Calculated properties

ClV⁺ in 3C-SiC with back C at (−2, −1.6, 0)% strain by r²SCAN hyperfine tensor → ¹³C anisotropic hyperfine parameter b (C1 site) 31.8 MHz
tetragonal LaOF [P4/nmm] by DFT-r2SCAN → ε_elec from r2SCAN 3.39
RhCu₂Be₂ [P4/mmm] by DFT-r2SCAN → mean atomic volume 10 Å^3/atom
beryllium-doped BAs with a dopant concentration of 10^19 cm⁻³, grown at 900 °C and anion share 0 by r²SCAN (remark: in holes, at the solubility limit) → log10 of the doping limit in cm⁻³ 19.52
BaPdAg [P6₃/mmc] by DFT-r2SCAN → net spin moment 0.0 μB per atom
Ca(NH₂)₂ [C2/m] by r²SCAN+rVV10 → ΔEf -0.7 eV atom⁻¹ [observed: Ca(NH2)2 (I41/amd): formation enthalpy -383.2 kJ/mol (298.15 K)]
Hf2Bi [I4/mmm] by r²SCAN+rVV10 → net spin moment 0.1 μB per atom
Ca2CdBr6 [R-3] by rev-vdW-DF2 → net spin moment 0.0 μB per atom